According to PBEsol on HSE06 geometries, technetium substituting for gallium in GaN (charge +2, spin 1, about C3v symmetry, nucleus: Ga with 4 N at 1.92 to 2.02 Å, 3.24 Å from the atom with the most spin, mean of 6 alike) has a ⁶⁹Ga nuclear quadrupole coupling eQV_zz/h of 27.3 MHz and a spin density integrated over the atom's Voronoi cell of 0.015 electrons.